According to r²SCAN, Na at the coincidence interface of Mo(001) with TiN(001) (most stable site, one solute atom per 0.79 nm², matched at 8:9 surface cells, rotated by 45°, TiN strained by -0.7% and -0.7%) (remark: an idealized interface, with no sites tried inside the TiN) has a solute-to-nearest-Ti distance for the Na solute of 2.53 Å, a solute-to-nearest-Mo distance for the Na solute of 2.88 Å, a solute-to-nearest-N distance for the Na solute of 3.01 Å, a Bader charge of the Na solute of 0.72 e, a Hirshfeld magnetic moment of the sodium solute of 0.00 Bohr magnetons and a Voronoi polyhedral volume of the Na solute atom of 17.8 Å³.